DFT results

MnP-type PdSi was studied in DFT-PBE, where its density of states at the Fermi level equals 0.263 states/eV per atom.

The (11-20) face of rhombohedral Si2CGe (space group R3m, #160) (thickness t = 6.9 Å) was studied in DFT (LDA), where its density of states at the Fermi level equals 0.303 states/eV per atom.